low-density non-crystalline InGaZnO4 (mass density 5.53 g/cm³), Zn atom (bonded to 4 O; to 5 O without the defect; 2.33 Å from the defect) at an O vacancy holding two H (charge +2; as one H on metal and a hydroxyl; the missing O was bonded to 2 In and 2 Zn; nearest metals In at 1.9 Å, In at 2.1 Å, Zn at 2.4 Å, Zn at 3.1 Å and Ga at 3.6 Å) by r2SCAN meta-GGA (remark: such values missed their lab check; a learned potential made the glass) => ⁶⁷Zn quadrupole coupling C_Q (eQV_zz/h) -21.1 MHz, quadrupolar asymmetry 0.14